Simulation summary

Task: estimate the RPBE//rev-vdW-DF2 result for the net process consuming one Ru(CH2CHCHCH2)(CO)3(g) and 3/4 CH3CH2OH(g) and producing 1/4 CH2CHCHCH2(g), 3/4 CH3CHO(g) and 3 CH2CO(g) per atom of solid Ru deposited (remark: this method missed its lab check, putting depositions too far uphill).
Answer: electronic reaction energy ΔEr 2.92 eV, reaction free energy ΔG(T = 200 °C, pi = 1 bar for each gas) 0.86 eV, reaction free energy ΔG(T = 300 °C, pi = 1 bar for each gas) 0.48 eV and reaction free energy ΔG(T = 400 °C, pi = 1 bar for each gas) 0.12 eV

Q: What does RPBE//rev-vdW-DF2 give for the reaction MoF5(g) + 5/2 HCHO(g) → Mo(s) + 5/2 CO(g) + 5 HF(g) (remark: this method missed its lab check, putting depositions too far uphill)?
A: The electronic reaction energy ΔEr is 1.54 eV, the reaction free energy ΔG(T = 200 °C, pi = 1 bar for each gas) is -1.01 eV, the reaction free energy ΔG(T = 300 °C, pi = 1 bar for each gas) is -1.51 eV and the reaction free energy ΔG(T = 400 °C, pi = 1 bar for each gas) is -2.02 eV.